First-principles data

crystal & space group & system & functional & remark & result \\
\hline
Heusler Co2MnSi & - & Ta_Co, site fraction 1/16 & DFT (r2SCAN) & doubtful: the average over energy may be far from the value at the Fermi level itself, and can even change the other way & spin polarization ratio near the Fermi energy 27.42 % \\
Co2Pt & - & thin film exposing the (001) face, thickness: approx. 11 Å & DFT (PBEsol) & doubtful & spin polarization ratio near the Fermi energy -74.21 % \\
güggenite (Cu2MgO3) & - & Fe_Mg, site fraction 1/8 & DFT (PBEsol) & - & spin polarization ratio near the Fermi energy -10.39 %; total spin magnetic moment of the cell 4.077 Bohr magnetons; largest atomic spin magnetic moment 3.565 Bohr magnetons \\
Fe3Mn2(100) & C2/m, no. 12 & t_film = 5.7 Å & DFT (PBEsol) & - & spin polarization ratio near the Fermi energy 23.52 %; largest atomic spin magnetic moment 2.395 Bohr magnetons \\
hexagonal Ti2Sn & P63/mmc & erbium on the tin site, 25% Er doping & hybrid DFT (HSE06) & - & spin polarization ratio near the Fermi energy -14.38 %; total spin magnetic moment of the cell 3.561 Bohr magnetons; largest atomic spin magnetic moment 3.163 Bohr magnetons \\
Mg2TiAu3 & P4/mmm & (110) surface, 8.9 Å film & MS-PBEl & doubtful & spin polarization ratio near the Fermi energy 12.10 % \\
CoErGa5 & P4/mmm, no. 123 & neutral V_Co, 28 atoms per supercell & DFT (PBEsol) & - & spin polarization ratio near the Fermi energy -69.92 %; total spin magnetic moment of the cell 9.488 Bohr magnetons; largest atomic spin magnetic moment 2.503 Bohr magnetons \\
GeIrNi2 & P4/mmm, no. 123 & neutral V_Ge, 32 atoms per supercell & BEEF-vdW & - & spin polarization ratio near the Fermi energy -11.23 %; largest atomic spin magnetic moment 0.289 Bohr magnetons \\
AlCo2Ge & P4/mmm, no. 123 & In_Ge, site fraction 1/8 & DFT (r2SCAN) & - & spin polarization ratio near the Fermi energy 32.62 %; total spin magnetic moment of the cell 10.24 Bohr magnetons; largest atomic spin magnetic moment 0.800 Bohr magnetons \\
Co3FeSc4(100) & I4/mmm, no. 139 & t_film = 8.7 Å & r2SCAN+rVV10 & doubtful & spin polarization ratio near the Fermi energy -28.87 % \\
CoPdSi & P4/nmm, no. 129 & Ga_Si, site fraction 1/8 & r2SCAN+rVV10 & doubtful & spin polarization ratio near the Fermi energy -35.45 %; total spin magnetic moment of the cell 5.502 Bohr magnetons \\
MgNi2O4 & C2/m, no. 12 & Ge_Ni (site 1 of 3), site fraction 1/8 & DFT (r2SCAN) & - & spin polarization ratio near the Fermi energy 94.88 %; total spin magnetic moment of the cell 8 Bohr magnetons; largest atomic spin magnetic moment 1.613 Bohr magnetons \\
Te8VZr3 & R-3m, no. 166 & - & r2SCAN+D3(BJ) & doubtful: the cells may be in different spin or electronic states, so their differences needn't come from the stated change & spin polarization ratio near the Fermi energy 45.52 %; largest atomic spin magnetic moment 1.905 Bohr magnetons \\
spinel Mg2O4V & - & Au_V, site fraction 1/4 & vdW-DF-C09 & doubtful & spin polarization ratio near the Fermi energy 41.90 %; total spin magnetic moment of the cell 0.743 Bohr magnetons \\
CoNiCu3Al5 & P4mm & (110) surface, 4.1 Å film & DFT (PBEsol) & doubtful & spin polarization ratio near the Fermi energy -9.93 % \\
AlCo2Fe & Fm-3m, no. 225 & Ag_Co, 12.5% Ag-doped & DFT (LDA) & doubtful & spin polarization ratio near the Fermi energy -46.73 % \\